Calculated properties

Formula, Symmetry, System, Functional, Remark, Energy per atom referenced to the P63/mmc structure [meV/atom]
BN, P63/mmc, initialized in the NiAs-type phase, LDA, doubtful: it includes the strain energy of another functional's geometry, 1685